Crystal	Space group	Case	Method	Result
Ta5W4	I4/mmm	(110) surface, 20.5 Å film	DFT (r2SCAN)	average nearest-neighbour interatomic distance 2.753 Å; film thickness measured between the outermost atomic centers 18.22 Å; smallest interatomic separation 2.733 Å
Ni3Sn2Sb2	Cm	(010) surface, 6.0 Å film	DFT (r2SCAN)	average nearest-neighbour interatomic distance 2.528 Å; film thickness measured between the outermost atomic centers 4.541 Å; smallest interatomic separation 2.473 Å
TaNbCo	Fmmm	(110) surface, 8.5 Å film	DFT (r2SCAN)	average nearest-neighbour interatomic distance 2.495 Å; film thickness measured between the outermost atomic centers 7.410 Å; smallest interatomic separation 2.423 Å
La2Sc	-	film, in (110) orientation,, approximately 10 Å thick, with Ce on the outermost La sites	DFT (PBEsol)	average nearest-neighbour interatomic distance 3.165 Å; thickness t measured between outermost atomic centres 7.245 Å; nearest-neighbor distance between a substituted site and the rest of the film 3.241 Å
TiP2O6F2	P-3	nanosheet, 1L	HSE06+D3	average nearest-neighbour interatomic distance 1.549 Å; thickness t measured between outermost atomic centres 6.136 Å; a-axis length 5.064 Å
Mg2Rh	-	film, in (110) orientation,, approximately 11 Å thick, with Ti on the outermost Mg sites	DFT (PBEsol)	average nearest-neighbour interatomic distance 2.550 Å; thickness t measured between outermost atomic centres 8.739 Å; nearest-neighbor distance between a substituted site and the rest of the film 2.440 Å
GeI2 (germanium diiodide)	P-3m1	nanosheet, thickness of 2 layers	rev-vdW-DF2	average nearest-neighbour interatomic distance 3.017 Å; thickness t measured between outermost atomic centres 10.50 Å; average interlayer distance d 6.969 Å
Li2MgZnN2	R3m	(11-20) surface, 6.9 Å film	hybrid DFT (HSE06)	average nearest-neighbour interatomic distance 1.996 Å; film thickness measured between the outermost atomic centers 7.252 Å; smallest interatomic separation 1.939 Å
BaGaTaO5	C2/c	(010) face, 9.4 Å thick film	hybrid DFT (HSE06)	average nearest-neighbour interatomic distance 1.896 Å; film thickness measured between the outermost atomic centers 8.424 Å; smallest interatomic separation 1.672 Å
Y3Pt	Pnma	(100) face, 10.5 Å thick film	DFT (r2SCAN)	average nearest-neighbour interatomic distance 2.811 Å; film thickness measured between the outermost atomic centers 9.074 Å; smallest interatomic separation 2.712 Å
HfMoSb4	Cm	(010) surface, 9.0 Å film	DFT (r2SCAN)	average nearest-neighbour interatomic distance 2.798 Å; film thickness measured between the outermost atomic centers 7.775 Å; smallest interatomic separation 2.660 Å
PdAu2	R-3m	(10-11) face, 13.5 Å thick film	DFT (r2SCAN)	average nearest-neighbour interatomic distance 2.777 Å; film thickness measured between the outermost atomic centers 12.84 Å; smallest interatomic separation 2.704 Å
Hf2NiGe2	C2/m	(010) face, 5.9 Å thick film	DFT (r2SCAN)	average nearest-neighbour interatomic distance 2.510 Å; film thickness measured between the outermost atomic centers 4.494 Å; smallest interatomic separation 2.229 Å
rock-salt AgCl	Fm-3m	(001) surface, 16.3 Å film	DFT (r2SCAN)	average nearest-neighbour interatomic distance 2.750 Å; film thickness measured between the outermost atomic centers 14.04 Å; smallest interatomic separation 2.714 Å
YPdAuAg	I-4m2	(100) face, 8.3 Å thick film	DFT (r2SCAN)	average nearest-neighbour interatomic distance 2.893 Å; film thickness measured between the outermost atomic centers 6.621 Å; smallest interatomic separation 2.817 Å
La3NTeSe	P21/m	(110) face, 11.4 Å thick film	DFT (r2SCAN)	average nearest-neighbour interatomic distance 2.641 Å; film thickness measured between the outermost atomic centers 10.97 Å; smallest interatomic separation 2.112 Å
BeZn4S3Te2	R3m	(11-20) face, 5.9 Å thick film	hybrid DFT (HSE06)	average nearest-neighbour interatomic distance 2.318 Å; film thickness measured between the outermost atomic centers 4.860 Å; smallest interatomic separation 2.048 Å
NaPoSe2	I41/amd	(101) face, 16.0 Å thick film	DFT (r2SCAN)	average nearest-neighbour interatomic distance 2.856 Å; film thickness measured between the outermost atomic centers 14.36 Å; smallest interatomic separation 2.766 Å
TaNb4Se2S2	C2/m	(001) face, 13.9 Å thick film	DFT (r2SCAN)	average nearest-neighbour interatomic distance 2.590 Å; film thickness measured between the outermost atomic centers 12.59 Å; smallest interatomic separation 2.519 Å
Ti6W3CoNi2	Cmmm	-	DFT (r2SCAN)	average nearest-neighbour interatomic distance 2.637 Å; a-axis length 4.379 Å; b-axis length 13.13 Å; c-axis lattice parameter 6.097 Å; avg. distance from Co to its 8 NNs 2.633 Å; avg. distance from Ni to its 8 NNs 2.647 Å
Mg7Sn	I4/mmm	(100) face, 11.2 Å thick film	DFT (r2SCAN)	average nearest-neighbour interatomic distance 3.120 Å; film thickness measured between the outermost atomic centers 9.123 Å; smallest interatomic separation 3.048 Å
BaZrP2	R-3m	(11-20) face, 5.9 Å thick film	DFT (r2SCAN)	average nearest-neighbour interatomic distance 2.729 Å; film thickness measured between the outermost atomic centers 4.654 Å; smallest interatomic separation 2.531 Å
RbO2	-	(100) film, about 10 Å thick, with Ba for the outermost Rb	DFT (PBEsol)	average nearest-neighbour interatomic distance 1.810 Å; thickness t measured between outermost atomic centres 8.128 Å; nearest-neighbor distance between a substituted site and the rest of the film 2.549 Å
WNiSi	-	film, in (001) orientation,, ca. 10 Å thick, in the ordered crystal's own setting, outermost W sites occupied by Co	DFT (PBEsol)	average nearest-neighbour interatomic distance 2.317 Å; thickness t measured between outermost atomic centres 8.777 Å; nearest-neighbor distance between a substituted site and the rest of the film 2.237 Å